Calculated properties

Compound; System; Method; Remark; Result
the aqueous cleavage of the Si-H bond of SiH2(SiH3)-H (a cluster model of silicon) by NH2O⁻; 3 further explicit waters, etchant at 1 mol/L, associative path; r2SCAN-D4/SMD//B3LYP-D4; this method missed its lab check; "Gibbs energy change ΔG for forming the prereaction complex from the separated reactants at 25 °C 20.4 kJ mol⁻¹; first transition-state free energy referenced to the reactants at infinite separation (silicon–oxygen bond formation, 25 °C) 31.8 kJ mol⁻¹; free energy ΔG of the reaction intermediate referenced to infinitely separated reactants (adduct, 25 °C) 9.0 kJ mol⁻¹; G(TS2) − G(separated reactants) for the Si–H bond-breaking and H-transfer step at 25 °C 57.4 kJ mol⁻¹; relative free energy of the product complex (PC) at 25 °C, with the sum of the isolated reactants set to zero -51.7 kJ mol⁻¹"
reaction of H3PO4 with Si(OH)2F–OSi(OH)3 (model compound for SiO2) that cleaves the Si–O linkage in aqueous solution; microsolvated by 4 extra waters, 1 mol/L etchant, associative route; PBE0-D3(BJ)/SMD//B3LYP-D4; this method missed its lab check; "Gibbs energy change ΔG for forming the prereaction complex from the separated reactants at 25 °C -0.8 kJ mol⁻¹; Gibbs free energy of the first transition state (Si-O bond formation and H transfer) relative to the separated reactants at 25 °C 28.8 kJ mol⁻¹; G(first intermediate, adduct) − G(separated reactants) at 25 °C 19.1 kJ mol⁻¹; relative free energy of the second transition structure (H transfer) at 25 °C, with the sum of the isolated reactants set to zero 51.2 kJ mol⁻¹; Gibbs free energy of the second intermediate (adduct) relative to the separated reactants at 25 °C 54.0 kJ mol⁻¹; Gibbs free energy change from the isolated reactants to transition state 3 (silicon–oxygen bond scission) at 25 °C 55.3 kJ mol⁻¹"
HCl-assisted H2O2 oxidation of the Si–H bond in Si(SiH3)2(OH)-H in water (Si cluster model); stepwise oxidation by 1 molar preassociated etchant with 3 added explicit waters; r2SCAN-D4/SMD//B3LYP-D4; this method missed its lab check; "Gibbs energy change ΔG for forming the prereaction complex from the separated reactants at 25 °C 16.5 kJ mol⁻¹; Gibbs free energy of the first transition state (Si-O bond formation and H transfer) relative to the separated reactants at 25 °C 42.2 kJ mol⁻¹; G(first intermediate, adduct) − G(separated reactants) at 25 °C 45.3 kJ mol⁻¹; relative free energy of the second transition structure (H transfer) at 25 °C, with the sum of the isolated reactants set to zero 48.1 kJ mol⁻¹; Gibbs free energy of the second intermediate (adduct) relative to the separated reactants at 25 °C 42.3 kJ mol⁻¹; Gibbs energy of the third transition state relative to the separated reactants (H-O forms, Si-H breaks, O-O breaks and 3 H transfers, 25 °C) 69.8 kJ/mol"
reaction of H3O⁺(aq) with the Sc2O3 model cluster Sc(OH)2(H2O)-OSc(OH)2(H2O) that hydrolyzes the Sc–O bond; with 3 extra water molecules treated explicitly, 1 mol L⁻¹ etchant, via hydrolysis; r2SCAN-D4/SMD//B3LYP-D4; "this method missed its lab check; includes the metal's uptake of water; the metal may hold too few waters; forms with a further bridge, which can be much lower, were left out"; "Gibbs energy change ΔG for forming the prereaction complex from the separated reactants at 25 °C -120.3 kJ mol⁻¹; free energy barrier to Sc–O bond breaking measured from the isolated reactants at 25 °C -77.6 kJ mol⁻¹; relative free energy of the product complex (PC) at 25 °C, with the sum of the isolated reactants set to zero -90.2 kJ mol⁻¹"
GeH(GeH3)2-GeH3 as a germanium cluster model, Ge-Ge bond oxidized by H2O2(aq) with HF(aq); extra explicit H2O: 3, etchant: 1 M and preassociated, oxidation: single-step; ωB97M-V/SMD//B3LYP-D4; this method missed its lab check; "Gibbs energy change ΔG for forming the prereaction complex from the separated reactants at 25 °C 20.2 kJ mol⁻¹; relative free energy of the product complex (PC) at 25 °C, with the sum of the isolated reactants set to zero -328.1 kJ mol⁻¹"
the aqueous cleavage of the Si-O bond of Si(OH)3-OC2H5 (a cluster model of deposited SiO2) by H3PO4; 3 further explicit waters, etchant at 1 mol/L, associative path; r2SCAN-D4/SMD//B3LYP-D4; this method missed its lab check; "Gibbs energy change ΔG for forming the prereaction complex from the separated reactants at 25 °C 0.2 kJ mol⁻¹; Gibbs free energy of the first transition state (Si-O bond formation and H transfer) relative to the separated reactants at 25 °C 50.9 kJ mol⁻¹; free energy ΔG of the reaction intermediate referenced to infinitely separated reactants (adduct, 25 °C) 45.0 kJ mol⁻¹; Gibbs free energy change ΔG on going from the separated reactants to the second TS (Si–O scission) at 25 °C 50.4 kJ mol⁻¹; relative free energy of the product complex (PC) at 25 °C, with the sum of the isolated reactants set to zero 1.2 kJ mol⁻¹"
Sn–O bond cleavage by F⁻ in the tin silicate cluster model SnF3-OSi(OH)3 in aqueous solution; microsolvated by 3 extra waters, 1 mol/L etchant, metal binds the entering ligand first; PBE0-D3(BJ)/SMD//B3LYP-D4; "this method missed its lab check; includes the metal's uptake of water; the metal may hold too few waters; forms with a further bridge, which can be much lower, were left out"; "Gibbs energy change ΔG for forming the prereaction complex from the separated reactants at 25 °C -140.7 kJ mol⁻¹; free energy of activation from the separated reactants to the first transition state at 25 °C (Sn–F bond formation with 2 hydrogen transfers) -88.1 kJ mol⁻¹; relative Gibbs energy of intermediate 1 (bond intact, new group other than H2O on the metal center, 25 °C, separated reactants = 0) -156.8 kJ mol⁻¹; relative free energy of the second transition structure (H transfer) at 25 °C, with the sum of the isolated reactants set to zero -126.7 kJ mol⁻¹; free energy of intermediate 2, with the bond unbroken and a new non-aqua ligand on the metal centre, relative to the isolated reactants at 25 °C -134.2 kJ mol⁻¹; relative free energy of the product complex (PC) at 25 °C, with the sum of the isolated reactants set to zero -141.6 kJ mol⁻¹"
Si-H bond scission in Si(SiH3)2(OH)-H by F⁻ and NH4⁺ in aqueous solution (model of silicon); 3 additional explicit water molecules, 1 M preassociated etchant, associative pathway; PBE0-D3(BJ)/SMD//B3LYP-D4; this method missed its lab check; "Gibbs energy change ΔG for forming the prereaction complex from the separated reactants at 25 °C 12.5 kJ mol⁻¹; first transition-state free energy referenced to the reactants at infinite separation (silicon–fluorine bond formation, 25 °C) 43.7 kJ mol⁻¹; free energy ΔG of the reaction intermediate referenced to infinitely separated reactants (adduct, 25 °C) 37.7 kJ mol⁻¹; G(TS2) − G(separated reactants) for the Si–H bond-breaking and H-transfer step at 25 °C 64.1 kJ mol⁻¹; relative free energy of the product complex (PC) at 25 °C, with the sum of the isolated reactants set to zero -42.2 kJ mol⁻¹"
Ge(GeH3)3-GeH3 as a germanium cluster model, Ge-Ge bond oxidized by H2O2(aq) with NH3(aq); extra explicit H2O: 3, etchant: 1 M and preassociated, oxidation: single-step; PBE0-D3(BJ)/SMD//B3LYP-D4; this method missed its lab check; "Gibbs energy change ΔG for forming the prereaction complex from the separated reactants at 25 °C 23.5 kJ mol⁻¹; transition-state Gibbs free energy relative to separated reactants, formation of 2 Ge-O bonds with Ge-Ge and O-O cleavage and H transfer at 25 °C 124.8 kJ mol⁻¹; relative free energy of the product complex (PC) at 25 °C, with the sum of the isolated reactants set to zero -297.0 kJ mol⁻¹"
aqueous-phase Si-O bond breaking of the silylated oxide or low-k film cluster model Si(CH2Cl)(CH3)2-OSiH3 by HF; microsolvated by 3 extra waters, 1 mol/L etchant, associative route; r2SCAN-D4/SMD//B3LYP-D4; this method missed its lab check; "Gibbs energy change ΔG for forming the prereaction complex from the separated reactants at 25 °C 28.7 kJ mol⁻¹; free energy ΔG of the reaction intermediate referenced to infinitely separated reactants (adduct, 25 °C) 94.4 kJ mol⁻¹; relative free energy of the product complex (PC) at 25 °C, with the sum of the isolated reactants set to zero 20.5 kJ mol⁻¹"
oxidation of the Si-Si bond of cluster-model silicon, SiH3-SiH3, by the HO2⁻ ion in water; stepwise oxidative pathway, 1 M etchant, 2 added explicit waters; PBE0-D3(BJ)/SMD//B3LYP-D4; this method missed its lab check; "Gibbs energy change ΔG for forming the prereaction complex from the separated reactants at 25 °C 32.0 kJ mol⁻¹; first transition-state free energy referenced to the reactants at infinite separation (silicon–oxygen bond formation, 25 °C) 32.5 kJ mol⁻¹; relative Gibbs energy of the intermediate (bond unbroken, 25 °C, separated reactants = 0) 29.3 kJ mol⁻¹; TS2 free energy at 25 °C referenced to infinitely separated reactants (Si-O bond making, Si-Si and O-O bond breaking) 50.1 kJ mol⁻¹; relative free energy of the product complex (PC) at 25 °C, with the sum of the isolated reactants set to zero -475.8 kJ mol⁻¹"
rupture of the Si–N linkage of Si(NH2)F2-NHSiH3, a molecular model of silicon nitride, by HF together with HCl in aqueous medium; 3 additional explicit water molecules, 1 M preassociated etchant, associative pathway; ωB97M-V/SMD//B3LYP-D4; this method missed its lab check; "Gibbs energy change ΔG for forming the prereaction complex from the separated reactants at 25 °C 9.8 kJ mol⁻¹; first transition-state free energy referenced to the reactants at infinite separation (silicon–fluorine bond formation, 25 °C) 12.5 kJ mol⁻¹; G(first intermediate, adduct) − G(separated reactants) at 25 °C -46.8 kJ mol⁻¹; G(TS2, 2 H transfers) − G(separated reactants) at 25 °C -35.2 kJ mol⁻¹; Gibbs free energy of the second intermediate (adduct) relative to the separated reactants at 25 °C -46.7 kJ mol⁻¹; relative free energy ΔG of the adduct INT3 at 25 °C with the separated reactants as reference -114.6 kJ mol⁻¹"
hydrolytic cleavage of the silicon–oxygen bond of the SiO2 model compound Si(OSiH3)(OH)2-OSiH3 by H2O in an aqueous medium; +6 explicit H2O, pure H2O, associative; r2SCAN-D4/SMD//B3LYP-D4; this method missed its lab check; "Gibbs energy change ΔG for forming the prereaction complex from the separated reactants at 25 °C 2.7 kJ mol⁻¹; G(first intermediate, adduct) − G(separated reactants) at 25 °C 58.7 kJ mol⁻¹; relative free energy of the second transition structure (H transfer) at 25 °C, with the sum of the isolated reactants set to zero 64.1 kJ mol⁻¹; Gibbs free energy of the second intermediate (adduct) relative to the separated reactants at 25 °C 65.0 kJ mol⁻¹; relative free energy of the product complex (PC) at 25 °C, with the sum of the isolated reactants set to zero 16.2 kJ mol⁻¹"
the aqueous cleavage of the Si-O bond of SiF3-OSi(OH)3 (a cluster model of SiO2) by F⁻; 4 further explicit waters, etchant at 1 mol/L, associative path; ωB97M-V/C-PCM//B3LYP-D4; this method missed its lab check; "Gibbs energy change ΔG for forming the prereaction complex from the separated reactants at 25 °C -5.4 kJ mol⁻¹; first transition-state free energy referenced to the reactants at infinite separation (silicon–fluorine bond formation, 25 °C) 1.2 kJ mol⁻¹; G(first intermediate, adduct) − G(separated reactants) at 25 °C -46.2 kJ mol⁻¹; Gibbs free energy of TS2 (Si–O bond formation) relative to the separated reactants at 25 °C -32.6 kJ mol⁻¹; Gibbs free energy of the second intermediate (adduct) relative to the separated reactants at 25 °C -41.7 kJ mol⁻¹; relative free energy ΔG of the adduct INT3 at 25 °C with the separated reactants as reference 0.4 kJ mol⁻¹"
aqueous reaction Si(OH)F2-OH + HF (Si-O bond cleavage); microsolvated by 3 extra waters, 1 mol/L etchant, associative route; ωB97M-V/C-PCM//B3LYP-D4; this method missed its lab check; "Gibbs energy change ΔG for forming the prereaction complex from the separated reactants at 25 °C 24.4 kJ mol⁻¹; Gibbs free energy of the second intermediate (adduct) relative to the separated reactants at 25 °C 16.4 kJ mol⁻¹"
Si-C bond rupture in the SiF3-C2H5 model cluster by HF(aq), representing a pristine or plasma-processed low-k film; microsolvated by 3 extra waters, 1 mol/L etchant, associative route; LC-ωPBE-D3(BJ)/SMD//B3LYP-D4; this method missed its lab check; "Gibbs energy change ΔG for forming the prereaction complex from the separated reactants at 25 °C 31.6 kJ mol⁻¹; Gibbs free energy of the first transition state (Si-F bond formation and H transfer) relative to the separated reactants at 25 °C 41.2 kJ mol⁻¹; free energy ΔG of the reaction intermediate referenced to infinitely separated reactants (adduct, 25 °C) 26.8 kJ mol⁻¹; Gibbs energy of the second transition state relative to the separated reactants (Si-O forms, Si-C breaks and 2 H transfers, 25 °C) 136.7 kJ/mol; relative free energy of the product complex (PC) at 25 °C, with the sum of the isolated reactants set to zero -68.9 kJ mol⁻¹"